crystal; symmetry; case; method; remark; result
a-InZnO (In:Zn = 1:3); -; "In atom (neighbours O at 2.07, 2.07, 2.16, 2.22 and 2.35 Å; nearest metal Zn at 3.16 Å; 4.99 Å from the defect) at an O vacancy (charge +1; the missing O was bonded to 2 In and 2 Zn; nearest metals Zn at 1.8 Å, In at 2.1 Å, Zn at 2.2 Å, In at 2.9 Å and Zn at 3.0 Å)"; LAK on r²SCAN geometries; "a learned potential made the glass; it may ionize in a larger cell; this form is never the stable one in HSE06"; "spin-up minus spin-down s-electron count in the atomic PAW sphere 0.001 electrons; spin-up minus spin-down p occupancy of the atom's PAW sphere 0.002 electrons; d-projected spin population within the atomic PAW sphere 0.001 electrons"
H loss from Ta(CH3)(NH3)Cl2* to give Ta(CH3)(NH2)Cl2* and H* on the N-terminated (10-11) facet of epsilon-TaN; -; -; harmonic transition-state theory on r²SCAN+rVV10//rev-vdW-DF2; the same calculation in rev-vdW-DF2 missed its lab check on barriers; "lg(k_fwd/s⁻¹) at 200 °C 6.9; lg(k_fwd/s⁻¹) at 300 °C 8.0; lg(k_fwd/s⁻¹) at 400 °C 8.8; log10 of the reverse rate coefficient in s⁻¹ per surface site at 300 °C, for unit coverages of the reacting species -5.9"
bare alpha-Al2O3 (0001); -; "N atom (in C6H16NSi; bonded to 2 C and Si, and to Al of the surface) of reacted SiH3(NiPr2) (split into C6H16NSi (on Al and O) and H (on Al)), coverage 0.73 × 10¹⁴ cm⁻²"; PBEsol ΔSCF on r²SCAN+rVV10 geometries; "not checked against measurements; other products may be lower"; ΔEB(N 1s) relative to gaseous SiH3(NiPr2) (reference N bound to 2 C and Si) 0.88 eV
reaction Ir(acac)(CO)2* + O* → Ir(CH3C(O)CC(CH3)O)(CO)2* + OH* on Ir(111) precovered with 7.4 O per nm²; -; 1.61 nm² cell, acac: acetylacetonate; harmonic transition-state theory on optB88-vdW//rev-vdW-DF2; "the same calculation in rev-vdW-DF2 missed its lab check on clean surfaces' barriers; may be too fast, as any rise to the separated fragments isn't counted"; "base-10 logarithm of the per-site forward rate constant in s⁻¹ at 200 °C and unit coverages -5.6; base-10 logarithm of the per-site forward rate constant in s⁻¹ at 300 °C and unit coverages -2.6; base-10 logarithm of the per-site forward rate constant in s⁻¹ at 400 °C and unit coverages -0.5"
amorphous In-Ga-Zn-O (In:Ga:Zn = 1:2:1); -; "O atom (neighbours Ga at 1.86 Å (which has 5 O), Zn at 1.88 Å (4 O), In at 2.20 Å (5 O); 3.08 Å from the defect) at an O vacancy (charge 0; the missing O was bonded to 3 In; nearest metals In at 1.8 Å, In at 2.0 Å, In at 2.6 Å, Ga at 3.4 Å and Ga at 4.0 Å), convolved with a 1 eV broadening function, energies calibrated on the observed peak of ZnO"; r²SCAN with half a core hole; "such values missed their lab check; a learned potential made the glass; includes a lasting rearrangement of the glass"; "oxygen K-edge photoabsorption onset (defined by σ reaching 0.25 Mb) 531.72 eV; O K-edge XAS intensity-weighted average energy (IWAE, 528–548 eV) 539.00 eV; location of the 1st of 4 maxima in the O K-edge absorption cross-section 533.6 eV; O K-edge XAS peak position (peak 2 of 4) 535.4 eV; O K-edge absorption peak energy (3rd of 4 peaks) 537.2 eV; location of the 4th of 4 maxima in the O K-edge absorption cross-section 541.0 eV"
electron-induced dipolar dissociation of gaseous GeHCl into H⁻ and GeCl⁺; -; -; PBE0-D3(BJ)//ωB97X-D3(BJ); not checked against measurements; reaction threshold energy from thermochemistry at 0 K 9.52 eV
oxygen vacancy with incorporated nitrogen near the interface between amorphous Al2O3 and the amorphous In3GaZn2O8 beneath it; -; within non-crystalline Al2O3, 5.2 Å from interface no. 1; HSE06; "one site in one model; not checked against measurements"; "binding energy with respect to atomic N (positive = exothermic binding), q = +1 → +1 4.66 eV; binding energy with respect to atomic N (positive = exothermic binding), q = 0 → 0 6.33 eV"
TiSi2(001) (Strukturbericht C54, clean surface); -; "surface Ti atom (bonded to 5 Si, and to O of the adsorbate; level with the adsorbate-free surface's top heavy atom) beside reacted O2 (split into 2 × O (on Si and Ti)), coverage 0.64 × 10¹⁴ cm⁻²"; r²SCAN+rVV10; "the thin slab distorts; the surface is metastable, as it has a lower form; other products may be lower"; "minimum bond distance r_min(Ti–Si) 2.51 angstrom; longest Ti–Si bond length 2.76 angstrom; length of the Ti-O bond to the adsorbed species 1.83 angstrom"
gaseous In(OH)3; -; name: trihydroxoindium; binary-encounter-Bethe (BEB) theory on Hartree-Fock orbitals with an ωB97M-V threshold; not checked against measurements; "rate coefficient for ionization by electron impact (Maxwell–Boltzmann distribution, k_BT_e = 2 eV) 1.4e-16 m³/s; rate coefficient for ionization by electron impact (Maxwell–Boltzmann distribution, k_BT_e = 3 eV) 1.3e-15 m³/s; rate coefficient for ionization by electron impact (Maxwell–Boltzmann distribution, k_BT_e = 5 eV) 9.8e-15 m³/s; rate coefficient for ionization by electron impact (Maxwell–Boltzmann distribution, k_BT_e = 10 eV) 5.5e-14 m³/s"
hydroxylated β-Ga2O3(010) surface (5.8 terminal OH nm⁻², 5.8 bridging OH nm⁻²); -; "reaction (O)2GaMe* + H2O → (O)2Ga(OH)* + CH4 (co-reactant's ligand exchange; following O-H* + GaMe3 → O-GaMe2* + CH4 and then O-H* + O-GaMe2* → (O)2GaMe* + CH4; the grafted Ga is bonded to two O and two OH of the surface), surface supercell of 1.37 nm²"; r²SCAN+rVV10; -; "difference in zero-point energy between the transition state and the adsorbed state -0.13 eV; zero-point correction to ETS, with the separated reactants as the zero of energy 0.00 eV; ΔZPE_ads before reaction 0.14 eV; zero-point energy correction to the reaction energy from the separated reactants to the separated products 0.05 eV"
appearance of F⁺ from gaseous HfFCl2 under electron impact (co-products: HfCl2 + 2 e⁻); -; -; CCSD(T)//ωB97X-D3(BJ); "not checked against measurements; spin-contaminated"; reaction threshold energy from thermochemistry at 0 K 24.06 eV
h-BN-like AlN with 4.17% Cr substitution on the cation sublattice, layers constrained to be planar; -; stress-free, Al46Cr2N48 SQS supercell, one configuration; r²SCAN+rVV10; -; "mean Bader charge on Al atoms 2.53 e; mean Bader charge on Cr atoms 1.60 e; mean Bader charge on N atoms -2.49 e"
TaCl5/Rh(111), clean surface; -; molecular adsorption, coverage 1.01 nm⁻²; r²SCAN+rVV10; -; "adsorbate net charge from Bader analysis -0.40 e; ΔΦ 0.33 eV"
adsorbed H2 + adsorbed O → adsorbed OH + adsorbed H over W(110); -; -; optB88-vdW//rev-vdW-DF2; not checked against measurements; reaction energy relative to isolated adsorbed species, without coadsorbate interactions 0.27 eV
a-InZnO (In:Zn = 5:1); -; "O atom (bonded to 3 In and 1 Zn; 3.88 Å from the defect) at an O vacancy holding one H (charge +1; as H on metal; the missing O was bonded to 4 In; nearest metals In at 2.2 Å, In at 2.3 Å, In at 2.5 Å, In at 2.7 Å and Zn at 2.9 Å)"; HSE06 on r²SCAN geometries; "such values missed their lab check; a learned potential made the glass; the sign means little, as η is near 1"; electric quadrupole coupling constant C_Q of the O-17 nucleus -2.66 MHz
F-43m SiGe host with phosphorus incorporated at 0.926% of the silicon lattice positions (2.2×10²⁰ cm⁻³); -; neutral dopants arranged periodically in an ordered alloy, fixed undoped r2SCAN cell, without spin-orbit interaction; TASK on r²SCAN geometries; not checked against measurements; "undoped-host L-valley offset EL − Ec 0.541 eV; Δ(EL − Ec) of the L conduction valley on doping 0.028 eV"
O-covered RuAl(110) at a coverage of 1.0 O atoms/nm², starting from the clean surface; -; cell area 1.00 nm²; r²SCAN+rVV10; "from a provisional projection; r2SCAN+rVV10's magnetism here may be an artefact"; "mean O-Ru ICOHP (added O bonded to 1 Al and 2 Ru) -3.32 eV; mean O-Ru bond order ICOBI (added O bonded to 1 Al and 2 Ru) 0.48; mean O-Al ICOHP (added O bonded to 1 Al and 2 Ru) -6.35 eV; mean O-Al bond order ICOBI (added O bonded to 1 Al and 2 Ru) 0.60"
SiH3I on Si-terminated RhSi(011) (MnP prototype, axes b < a < c); -; -; optB88-vdW//rev-vdW-DF2; "the same calculation in rev-vdW-DF2 missed its lab check on binding energies; a pose with a barely broken bond is lower; some starts fell apart, so it may be short-lived"; "adsorption free energy in the harmonic approximation at 200 °C and 10 Pa 0.52 eV; adsorption free energy in the harmonic approximation at 300 °C and 10 Pa 0.78 eV; adsorption free energy in the harmonic approximation at 400 °C and 10 Pa 1.04 eV"
H/GaN(0001), with the reaction site excluded from the H coverage; -; "reaction CH3* + H* → CH2* + H2(g) (elimination from an adsorbed fragment; the group's H leaves with the other site's H) at two neighbouring top atoms (Ga-CH3 and Ga-H), H coverage of 3/4 monolayer, surface supercell of 1.05 nm²"; RPBE//r²SCAN+rVV10; not checked against measurements; "forward activation energy 2.45 eV; ΔE‡_rev (adsorbed products) 0.72 eV"
Ag (111) surface, no adsorbates; -; etch step HF(g) → F (on 1 Ag) + H (on 3 Ag) (HF breaking its H-F bond), cell area 1.15 nm²; rev-vdW-DF2//r²SCAN+rVV10; not checked against measurements; "ΔE‡ relative to the adsorbed state 1.22 eV; transition-state energy relative to the separated reactants 1.08 eV; Eb,rev 0.41 eV"
monoclinic HfO2; P21/c; Se on O's site, on the O site with 4 Hf neighbours at a mean 2.20 Å, net spin 0 μB at charge +4 and 1 μB at charge +3, in a metastable form at charge +3; HISS; "it has rearranged away from the named sites; one charge is never the lowest (negative U); an unsure charge correction; such values missed their lab check"; "lattice relaxation energy in charge state +4, starting from the relaxed structure of charge state +3 2.38 eV; Huang-Rhys parameter for charge state +4, from the relaxed geometry of charge state +3 55; effective phonon energy at charge +4, +4/+3 configuration coordinate 41 meV; lattice relaxation energy in charge state +3, starting from the relaxed structure of charge state +4 2.15 eV; Huang-Rhys parameter for charge state +3, from the relaxed geometry of charge state +4 72; effective phonon energy at charge +3, +4/+3 configuration coordinate 27 meV"
amorphous In-Ga-Zn-O (In:Ga:Zn = 5:1:3); -; O atom (bonded to 3 In and 1 Ga at 1.92 to 2.41 Å), non-defective cell, melt-quench realization 3; HSE06 on r²SCAN geometries; "such values missed their lab check; a learned potential made the glass"; electric quadrupole coupling constant C_Q of the O-17 nucleus -2.14 MHz
amorphous In-Ga-Zn-O (In:Ga:Zn = 2:2:1); -; O atom (bonded to 1 In, 2 Ga and 1 Zn at 1.87 to 2.24 Å), non-defective cell, melt-quench realization 3; HSE06 on r²SCAN geometries; "such values missed their lab check; a learned potential made the glass"; electric quadrupole coupling constant C_Q of the O-17 nucleus 3.60 MHz
glassy InGaZnO4; -; "In atom (neighbours O at 2.01, 2.07, 2.09 and 2.17 Å; nearest metal Ga at 3.34 Å; 3.97 Å from the defect) at interstitial H (charge 0; as H on metal; nearest metals Zn at 1.8 Å, Zn at 2.7 Å, Ga at 3.0 Å, Ga at 3.3 Å and Ga at 3.3 Å)"; r2SCAN; "a learned potential made the glass; this form is never the stable one in HSE06"; "spin-up minus spin-down s-electron count in the atomic PAW sphere 0.000 electrons; spin-up minus spin-down p occupancy of the atom's PAW sphere 0.000 electrons; d-projected spin population within the atomic PAW sphere 0.000 electrons"